DFT results

1. CsInBiH (space group P3m1), -1% biaxial strain in the (0001) plane: MACE-MPA-0 (machine-learned potential) E_strain 0.891 meV atom⁻¹, average in-plane stress (tensile positive) -0.421 GPa
2. tetragonal MnPt3Ni4 (space group No. 123), +0.5% biaxial strain in the (001) plane: PET-OMat-S (machine-learned potential) (remark: not the ground state) E_strain 0.425 meV atom⁻¹, average in-plane stress (tensile positive) 1.067 GPa
3. monoclinic Ga4NP2As (space group No. 8), -1.5% uniaxial strain along [001]: GFN1-xTB (tight binding) E_strain 1.405 meV atom⁻¹, axial stress under uniaxial loading (tensile positive) -1.466 GPa
4. C6H2F4O2 (space group P21/c), +1% biaxial strain in the (010) plane: rVV10 E_strain 0.254 meV atom⁻¹, average in-plane stress (tensile positive) 0.385 GPa
5. monoclinic ZnTa2O6 (space group No. 5), +2.4% biaxial strain in the (001) plane: PET-MAD-S 1.6 (machine-learned potential) E_strain 10.78 meV atom⁻¹, average in-plane stress (tensile positive) 5.831 GPa
6. cubic Rb2AgLaCl6 (space group No. 225), +1.5% biaxial strain in the (110) plane: DFT (PBEsol) E_strain 0.246 meV atom⁻¹, average in-plane stress (tensile positive) 0.231 GPa
7. orthorhombic C12H8O4S4 (space group No. 20), -1.2% biaxial strain in the (001) plane: r2SCAN+D3(BJ)-ATM E_strain 0.684 meV atom⁻¹, average in-plane stress (tensile positive) -0.895 GPa
8. monoclinic InGa3Te2Se2 (space group No. 8), -3% uniaxial strain along [010], other dimensions held: rev-vdW-DF2 E_strain 6.200 meV atom⁻¹, axial stress under uniaxial loading (tensile positive) -2.260 GPa
9. orthorhombic Pt3Pd2In (space group No. 70), -1% biaxial strain in the (001) plane: DFT (PBEsol) (remark: doubtful) E_strain 3.161 meV atom⁻¹
10. tetragonal Ga2SnTe (space group No. 122), +3% uniaxial strain along [100], other dimensions held: vdW-DF2 E_strain 3.654 meV atom⁻¹, axial stress under uniaxial loading (tensile positive) 1.151 GPa
11. cubic CeIr3B (space group No. 221), -2.4% biaxial strain in the (001) plane: MACE-MPA-0 (machine-learned potential) E_strain 21.45 meV atom⁻¹, average in-plane stress (tensile positive) -9.727 GPa
12. cubic CrMn2Co (space group No. 225), +0.8% biaxial strain in the (110) plane: PET-OMat-S (machine-learned potential) E_strain 1.387 meV atom⁻¹, average in-plane stress (tensile positive) 2.345 GPa
13. orthorhombic Sc2Se3 (space group No. 70), +2% biaxial strain in the (001) plane, other dimensions held: DFT (PBEsol) E_strain 6.080 meV atom⁻¹, average in-plane stress (tensile positive) 2.245 GPa
14. monoclinic SnPt2O6 (space group No. 12), +3% shear strain between [001] and [010]: rev-vdW-DF2 E_strain 2.000 meV atom⁻¹, stress in shear 1.720 GPa
15. cubic Mo6SnPb (space group No. 200), +1.5% biaxial strain in the (001) plane, other dimensions held: PET-OMAD-S (machine-learned potential) E_strain 11.84 meV atom⁻¹, average in-plane stress (tensile positive) 7.372 GPa
16. tetragonal TiMnCo6 (space group No. 123), +0.5% biaxial strain in the (001) plane: PET-OMat-S (machine-learned potential) E_strain 0.573 meV atom⁻¹, average in-plane stress (tensile positive) 1.655 GPa
17. TaP (space group I41md), -2% uniaxial strain along [001]: SCAN+rVV10 E_strain 5.039 meV atom⁻¹, axial stress under uniaxial loading (tensile positive) -4.976 GPa
18. cubic Co2GaGe (space group No. 225), +2.25% uniaxial strain along [111]: PET-OMat-S (machine-learned potential) E_strain 2.307 meV atom⁻¹, axial stress under uniaxial loading (tensile positive) 2.520 GPa
19. Yb2AgAuIn4 (space group Amm2), -1.5% uniaxial strain along [010]: DFT (PBEsol) E_strain 1.019 meV atom⁻¹, axial stress under uniaxial loading (tensile positive) -0.864 GPa
20. tetragonal BeHg4Te5 (space group No. 82), +1.6% biaxial strain in the (001) plane: r2SCAN meta-GGA E_strain 2.337 meV atom⁻¹, average in-plane stress (tensile positive) 0.724 GPa
21. orthorhombic Bi2GeO5 (space group No. 36), +1% biaxial strain in the (100) plane: PET-OMAD-S (machine-learned potential) E_strain 0.916 meV atom⁻¹, average in-plane stress (tensile positive) 1.001 GPa
22. monoclinic Mo2As3 (space group No. 12), -2% uniaxial strain along [001]: CHGNet 0.3.0 (machine-learned potential) E_strain 0.742 meV atom⁻¹, axial stress under uniaxial loading (tensile positive) -1.189 GPa
23. tetragonal Cu5AgP (space group No. 123), +2.25% shear strain between [110] and [001]: PET-OMat-S (machine-learned potential) E_strain 0.679 meV atom⁻¹, stress in shear 0.717 GPa
24. monoclinic IrRhSi2 (space group No. 11), -0.5% biaxial strain in the (010) plane: DFT (PBEsol) E_strain 0.557 meV atom⁻¹, average in-plane stress (tensile positive) -1.460 GPa